Calculated properties

When monoclinic CaPb2Br5Cl (space group Cm) is calculated with HSE06 hybrid DFT (remark: doubtful: it includes the strain energy of another functional's geometry), the energy of mixing from CaPb2Br6 and CaPb2Cl6 in the C2/m structure is -1.026 meV/atom.